Simulation summary

1. ordered Cd0.25Zn0.75Se0.5Te0.5 (space group R3m, rhombohedral): r2SCAN+rVV10 (remark: doubtful: it includes the strain energy of another functional's geometry) ΔE_f -0.6 eV per atom
2. ordered Mg0.5Hg0.25Zn0.25Se0.25Te0.75 (space group Pmm2, orthorhombic): PBEsol cell volume per atom 31 A^3/atom
3. C6H8N2O2 (space group P21/c), +2.4% biaxial strain in the (001) plane, other dimensions held: optB88-vdW directionally averaged hole effective mass (harmonic mean) 3.354 m₀
4. AlAs5Ga6N2 (space group Cm, monoclinic), -3.6% strain along [010], no Poisson relaxation: PBEsol strain energy 12.73 meV per atom, uniaxial stress (tension positive) -6.184 GPa
5. C5Hf2WZr2 (space group R-3m, rhombohedral): PBEsol density of states N(E) averaged over approximately E_F ± 0.4 eV 0.225 states/eV per atom
6. KCdInCl6 (space group P312), on the lattice of RbCdInCl6: PBEsol effective mass of electrons 0.59 m₀
7. Ag6GeSO8 (space group I41/amd), +4.5% shear strain between [100] and [001]: PBEsol strain energy 2.493 meV per atom, σ_shear 1.310 GPa
8. Al3Ni2 (space group I4/mmm, tetragonal), under uniaxial strain of -1.2% in the [100] direction: PBEsol density of states N(E) averaged over approximately E_F ± 0.2 eV 0.266 states/eV per atom, strain energy 0.356 meV per atom, uniaxial stress (tension positive) -0.725 GPa
9. CaCsH4Rb (space group Cmcm, orthorhombic): r²SCAN ΔE_f -0.4 eV per atom
10. BeCuGaSe3 (space group Cm), Cm order with 57% unlike pairs: M08-HX calculated electronic band gap 3.6 eV
11. Gd6UO12 (space group R-3): LDA largest local magnetic moment (spin contribution) 6.886 μ_B
12. Ag2InSbTe4 (space group C2, monoclinic): PET-OMat-S (machine-learned potential) cell volume per atom 37 A^3/atom
13. Ca2CeIr (space group Cmcm, orthorhombic): HSE06 calculated electronic band gap 0.0 eV
14. ReS4Se2Ta2 (space group P3m1, trigonal): LDA magnetic moment 0.0 μ_B/atom
15. BHfIr6Zr (space group F-43m, cubic), +3% (001) biaxial strain: BEEF-vdW density of states N(E) averaged over approximately E_F ± 0.2 eV 0.442 states/eV per atom
16. AlBi2SbTe6 (space group Pm, monoclinic): r2SCAN+rVV10 ΔE_f -0.3 eV per atom
17. HfNbF6 (space group Fm-3m): PBEsol (remark: doubtful: a missing or small moment may come from starting with too little spin, or none) density of states N(E) averaged over approximately E_F ± 0.2 eV 1.211 states/eV per atom, elastic modulus C11 264.7 GPa, elastic modulus C12 17.62 GPa, elastic modulus C44 -0.61 GPa
18. Bi2KOP2Rb (space group I4mm, tetragonal): PBEsol ΔE_f -0.4 eV per atom
19. AgMnSe4SnZn (space group C2, monoclinic), UUD spin structure: LDA density of states N(E) averaged over approximately E_F ± 0.4 eV 0.308 states/eV per atom, spin polarisation in the vicinity of the Fermi level -1.72 %, largest local magnetic moment (spin contribution) 3.712 μ_B, E − E(FM start) 68.36 meV per Mn atom
20. Co6SbSi (space group P4/mmm, tetragonal), under uniaxial strain of -2.25% in the [001] direction: SevenNet-l3i5 (machine-learned potential) cell volume per atom 12 A^3/atom
21. Nb3HfO8 (space group Pmmm), -1% uniaxial strain along [100]: vdW-DF-cx density of states N(E) averaged over approximately E_F ± 0.4 eV 0.435 states/eV per atom
22. Co3Cu2In (space group C2/m, monoclinic): PBEsol ΔE_f 0.2 eV per atom
23. CFGdN2 (space group Cmcm, orthorhombic), in the unit cell of LaCN2F: r2SCAN+SOC magnetic moment 1.4 μ_B/atom
24. C2HgN2Se2 (space group C2/m, monoclinic), 1 GPa: LDA directionally averaged hole effective mass (harmonic mean) 0.629 m₀